| compound | space group | case | functional | ΔE$_{sub}$ [eV] |
|---|---|---|---|---|
| trigonal W$_4$SeTe$_7$ | P3m1 | Sb$_\text{W}$ (site 2 of 4), 1 out of 12 | rev-vdW-DF2 | 2.53 |